DFT results

Within r²SCAN+rVV10, clean p(2×2) Ge(100) with tilted (buckled) surface dimers and adsorbed H2O (coverage 0.78 per nm², intact) is found to have a shortest bond from adsorbate O to surface Ge of 2.21 Å and a largest change in O-H bond length on adsorption of 0.013 Å.